Simulation summary

We ran PBE on hexagonal Sc$_{2}$GaAlO$_{6}$ [P$\bar{6}$m2] (-1.6% uniaxial strain along [0001]) and found that its hole mass (harmonic mean over directions) is 1.093 m_e. When cubic MgCdGa$_{4}$O$_{8}$ [F$\bar{4}$3m] (-2% biaxial strain in the (001) plane) is calculated with rSCAN, the calculated band gap is 2.71 eV. When monoclinic ordered In$_{0.5}$Ga$_{0.5}$N [Cm] (+1% uniaxial strain along [001], other dimensions held) is calculated with PBEsol, the mean distance to the nearest neighbour is 2.016 Å, the shortest distance from Ga to its first shell of neighbours is 1.920 Å and the longest distance from Ga to its first shell of neighbours is 2.008 Å. We ran GFN1-xTB (tight binding) on monoclinic GeSi$_{2}$ [C2/m] (-3% biaxial strain in the (001) plane) and found that its energy relative to the unstrained cell is 18.91 meV/atom and its mean in-plane stress, positive in tension is -4.499 GPa.